Computed values

Compound; Case; Theory; Remark; Reaction energy of the ligand's uptake [eV]
fluorinated monoclinic HfO2(-111), with 18.3 F per nm²; "reaction HfH* + F* + SiH4(g) → HfH2* + SiH3F(g) at a top Hf atom (originally bonded to 6 F; already out on the surface, 6.3 Å from its lattice site), in a rebuilt form of the surface, 1.31 nm² cell"; ωB97M-V//r²SCAN+rVV10; "not checked against measurements; includes a rearrangement of the surface; the surface has many rebuilt forms, and lower ones may exist; the surface is metastable, as it has a lower form"; 0.79